* ZrTaAlC (space group Cm, monoclinic): DFT-r2SCAN mean atomic volume 16 Å3/atom
* Ti6AuAs2 (space group P-62m, hexagonal): DFT-PBEsol mean atomic volume 16 Å3/atom
* MgMoAu2 (space group P4/mmm): DFT-r2SCAN calculated electronic band gap 0.0 eV
* ZrAgSn (space group I4mm, tetragonal): r2SCAN+D3(BJ)-ATM DOS near EF (about ±0.2 eV) 0.578 states/eV per atom, average band velocity magnitude at EF 4.855 10⁵ m/s, intraband plasma frequency ωp (isotropic average) 4.673 eV, bare in-plane plasma frequency ωp,ab 5.160 eV, intraband plasma frequency ωp (E ∥ c) 3.503 eV, directionally averaged resistivity–mean free path product 12.89 10⁻¹⁶ Ω m²